Calculated properties

single Hf adatom at a type-A step edge (square microfacet) of Cu(111) | PBEsol (remark: the same calculation in r2SCAN+rVV10 missed its lab check on metal adatoms; the adatom is metastable, as it's lower once it enters or rearranges the surface) | adsorption energy at the step's foot, from the free atom (negative if bound) -6.125 eV
single In adatom at a close-packed step on vicinal Rh(100) | r2SCAN+rVV10 (remark: this method missed its lab check on metal adatoms; the program warned about an electronic state; the slab's magnetism may be an artefact) | adsorption energy at the step's foot, from the free atom (negative if bound) -4.751 eV